First-principles data

PtHg2 (P4/mmm), (100) surface by RPBE -> energy of adsorption of OH (GGA-RPBE) 0.90 eV, energy of adsorption of OOH (GGA-RPBE) 4.21 eV, difference in adsorption energies ΔΔE_ads(OH − OOH) at the RPBE level -3.31 eV